## La2ScInO6 (space group C2/m, No. 12)
SevenNet-l3i5 (machine-learned potential) results
Hill shear modulus: 60.20 GPa
E_VRH: 158.2 GPa
Poisson's ratio (Hill): 0.314
polycrystalline longitudinal sound velocity: 5.938 km s⁻¹
polycrystalline transverse sound velocity: 3.093 km s⁻¹
θ_D from elastic constants: 426.7 K

## SrCu3Ge4O12 (space group Im-3, No. 204)
GGA-PBEsol results
Hill shear modulus: 124.1 GPa
E_VRH: 311.3 GPa
elastic stiffness coefficient c12: 123.8 GPa
elastic stiffness coefficient c44: 119.8 GPa
largest atomic spin magnetic moment: 0.595 Bohr magnetons
polycrystalline transverse sound velocity: 4.352 km s⁻¹

## ThNF (space group R-3m)
SevenNet-0 (machine-learned potential) results
Hill shear modulus: 46.69 GPa
E_VRH: 122.9 GPa
elastic stiffness coefficient c11: 216.0 GPa
elastic stiffness coefficient c12: 108.1 GPa
elastic stiffness coefficient c13: 68.33 GPa
elastic stiffness coefficient c33: 131.5 GPa

## Al4GaN5 (space group I-4m2)
GGA-PBEsol results
Hill shear modulus: 116.2 GPa
E_VRH: 291.9 GPa
elastic stiffness coefficient c11: 395.1 GPa
elastic stiffness coefficient c12: 47.34 GPa
elastic stiffness coefficient c13: 157.1 GPa